Task: estimate the r²SCAN+rVV10 result for CsMnCmSe3 [Cmcm].
Answer: volume 31 Å³ per atom